Within HSE, triclinic TiTa4Mo (P-1) is found to have a calculated E_gap of 0.00 eV.

Within r2SCAN+SOC, the (11-20) surface of MgScPd4Sn2 (R-3m) (6.8 Å film) is found to have a calculated E_gap of 0.00 eV.

AsP3 (Cm) was studied in MVS (remark: doubtful: so small a gap may close between the k-points), where its calculated E_gap equals 0.07 eV.

rhombohedral ordered In0.75Ga0.25N (R-3m) was studied in HSE12s, where its calculated E_gap equals 1.46 eV.

Within HSE, the (110) surface of cubic MgPtCuIn (F-43m) (thickness t = 9.0 Å) is found to have a calculated E_gap of 0.00 eV.

The (100) surface of ScInCrF6 (C2) (8.7 Å film) was studied in PBEsol+U, where its calculated E_gap equals 3.08 eV.

orthorhombic TiMo5PtAl (Pmm2) was studied in HSE, where its calculated E_gap equals 0.00 eV.

Within HSE, tetragonal ScZrZn2 (P4/mmm) is found to have a calculated E_gap of 0.00 eV.

The (101) surface of tetragonal Ti5AlSn2 (I4/mcm) (thickness t = 11.5 Å) was studied in r²SCAN, where its calculated E_gap equals 0.00 eV.

orthorhombic ordered In0.75Al0.25Sb (Amm2) was studied in B3PW91, where its calculated E_gap equals 1.01 eV.

Within HSE, the (101) surface of tetragonal potassium manganese trichloride (P4/mbm) (thickness t = 8.1 Å) (remark: not the ground state) is found to have a calculated E_gap of 5.27 eV.

The (11-20) surface of Ga2AlB2As5 (R3m) (3.7 Å film) was studied in GAM, where its calculated E_gap equals 1.53 eV.

The (100) surface of orthorhombic Sc2MnRh3 (Cmmm) (thickness t = 4.4 Å) was studied in HSEsol, where its calculated E_gap equals 0.00 eV.

Within HSE, monoclinic Ag9Cu (P2/m) is found to have a calculated E_gap of 0.00 eV.

rhombohedral HgBiAs (R3m) was studied in optB86b-vdW, where its calculated E_gap equals 0.00 eV.

A two-dimensional structure of trigonal Li2TeCl6 (P-31m) (1 monolayer) was studied in vdW-DF3-opt1, where its calculated E_gap equals 3.02 eV.

orthorhombic Ti5Sb (Cmmm) was studied in r2SCAN+SOC, where its calculated E_gap equals 0.00 eV.

The (100) surface of tetragonal TiRh2Si (I4/mmm) (thickness t = 7.8 Å) was studied in TM, where its calculated E_gap equals 0.00 eV.

A (11-20) film of BaAuSn (about 12 Å thick, with Pb for the outermost Sn) was studied in TM, where its calculated E_gap equals 0.00 eV.

Within r²SCAN, the (11-20) surface of hexagonal BaHfAs2 (P63/mmc) (thickness t = 10.0 Å) is found to have a calculated E_gap of 0.00 eV.

The (010) surface of orthorhombic NiCu5 (Amm2) (thickness t = 7.5 Å) was studied in HSE, where its calculated E_gap equals 0.00 eV.

Within HSE, monoclinic Ir2Al8Ge (C2/m) is found to have a calculated E_gap of 0.00 eV.

In3Ga2As4Sb (R3m) was studied in MS0, where its calculated E_gap equals 0.00 eV.

Within HSE, orthorhombic Hf2Ni3 (Cmce) is found to have a calculated E_gap of 0.00 eV.